At the DFT-r2SCAN level, rhombohedral CaPdB$_2$O$_6$ (R$\bar{3}$) shows a Ca-projected ⟨ω$_{ph}$⟩ of 214 1/cm, a Pd-projected ⟨ω$_{ph}$⟩ of 271 1/cm, a B-projected ⟨ω$_{ph}$⟩ of 879 1/cm and an O-projected ⟨ω$_{ph}$⟩ of 522 1/cm.
At the DFT-r2SCAN level, orthorhombic CoYGe$_2$ (Cmcm) shows an Y-projected ⟨ω$_{ph}$⟩ of 128 1/cm, a Co-projected ⟨ω$_{ph}$⟩ of 213 1/cm and a Ge-projected ⟨ω$_{ph}$⟩ of 168 1/cm.
According to DFT-r2SCAN, tetragonal MoSnO$_4$ (I4$_1$md) has an average phonon frequency of 371 1/cm, a Θ$_D$ from the first moment of the phonon DOS of 712 K, a width of the largest phonon bandgap of 56 1/cm, a ZPE of 69.0 meV/atom and a constant-volume specific heat capacity at 298 K of 0.405 kJ/(kg K).
At the DFT-r2SCAN level, cubic Bi$_4$Si$_3$O$_{12}$ (I$\bar{4}$3d) shows a Bi-projected ⟨ω$_{ph}$⟩ of 110 1/cm, a Si-projected ⟨ω$_{ph}$⟩ of 580 1/cm and an O-projected ⟨ω$_{ph}$⟩ of 449 1/cm.
At the DFT-r2SCAN level, monoclinic BaSe$_2$O$_5$ (P2$_1$/c) shows a Ba-projected ⟨ω$_{ph}$⟩ of 90 1/cm, a Se-projected ⟨ω$_{ph}$⟩ of 244 1/cm and an O-projected ⟨ω$_{ph}$⟩ of 399 1/cm.
According to DFT-r2SCAN, lithium sodalite (Al$_3$Li$_4$Si$_3$O$_{12}$Cl) has a Li-projected ⟨ω$_{ph}$⟩ of 338 1/cm, an Al-projected ⟨ω$_{ph}$⟩ of 492 1/cm, a Si-projected ⟨ω$_{ph}$⟩ of 600 1/cm, an O-projected ⟨ω$_{ph}$⟩ of 527 1/cm and a Cl-projected ⟨ω$_{ph}$⟩ of 112 1/cm.
At the r2SCAN+U level, NiCrO(PO4) (C2/c) shows a Ni-projected ⟨ω$_{ph}$⟩ of 226 1/cm, a Cr-projected ⟨ω$_{ph}$⟩ of 321 1/cm, a P-projected ⟨ω$_{ph}$⟩ of 656 1/cm and an O-projected ⟨ω$_{ph}$⟩ of 522 1/cm.
At the DFT-r2SCAN level, monoclinic Ga$_5$AgSe$_8$ (C2) shows an Ag-projected ⟨ω$_{ph}$⟩ of 85 1/cm, a Ga-projected ⟨ω$_{ph}$⟩ of 171 1/cm and a Se-projected ⟨ω$_{ph}$⟩ of 151 1/cm.
At the DFT-r2SCAN level, cubic Ir$_7$Sc$_4$Si$_6$ (Im$\bar{3}$m) shows a Sc-projected ⟨ω$_{ph}$⟩ of 195 1/cm, an Ir-projected ⟨ω$_{ph}$⟩ of 136 1/cm and a Si-projected ⟨ω$_{ph}$⟩ of 333 1/cm.
At the DFT-r2SCAN level, hexagonal CrTiAs (P$\bar{6}$2m) shows a Ti-projected ⟨ω$_{ph}$⟩ of 205 1/cm, a Cr-projected ⟨ω$_{ph}$⟩ of 218 1/cm and an As-projected ⟨ω$_{ph}$⟩ of 200 1/cm.
According to DFT-r2SCAN, monoclinic Cr$_2$Sr$_5$N$_6$ (C2/c) has an average phonon frequency of 295 1/cm, a Θ$_D$ from the first moment of the phonon DOS of 566 K, a width of the largest phonon bandgap of 71 1/cm, a ZPE of 54.9 meV/atom and a constant-volume specific heat capacity at 298 K of 0.424 kJ/(kg K).
According to DFT-r2SCAN, rhombohedral TaSr$_3$LiO$_6$ (R$\bar{3}$c) has a Li-projected ⟨ω$_{ph}$⟩ of 247 1/cm, a Sr-projected ⟨ω$_{ph}$⟩ of 147 1/cm, a Ta-projected ⟨ω$_{ph}$⟩ of 175 1/cm and an O-projected ⟨ω$_{ph}$⟩ of 375 1/cm.